compound; system; method; remark; result
an O vacancy in amorphous In-Ga-Zn oxide (In:Ga:Zn = 3:1:1); 168-atom sample no. 2, Fermi level at the conduction band minimum, against ½O2; HSE06; "a learned potential made the glass; not checked against measurements"; ΔEf(min) + ΔEm(long-range) for charge state +2 2.62 eV
gas-phase dissociation InCl(NEt2) → InCl + NEt2; -; ωB97M-V//ωB97X-D3(BJ); not checked against measurements; ΔE_diss(0 K) 0.54 eV
intermediate in the aqueous cleavage of the Si-H bond of SiH(SiH3)2-H (a cluster model of silicon) by HO2⁻ (keeping its O-O bond); "3 further explicit waters, etchant at 1 mol/L, associative path; at this point: adduct"; ωB97M-V/SMD//B3LYP-D4; -; "Si(central)–H(leaving) Wiberg index 0.90; IAO atomic charge at the Si centre 0.36 e; q_IAO(leaving H) -0.17 e; WBI(Si–O, new bond) 0.30"
gas-phase reaction CoCl2(tmeda) + HF → CoFCl(tmeda) + HCl; tmeda: tetramethylethylenediamine; transition-state theory on PBE0-D3(BJ); "not checked against measurements; the saddle lies below the separated products; the barrier from the reactants' complex may be much higher"; "log10(k′/s⁻¹), with k′ the pseudo-first-order rate constant at 100 Pa co-reactant and 200 °C 1.3; log10(k′/s⁻¹), with k′ the pseudo-first-order rate constant at 100 Pa co-reactant and 300 °C 1.4; log10(k′/s⁻¹), with k′ the pseudo-first-order rate constant at 100 Pa co-reactant and 400 °C 1.6"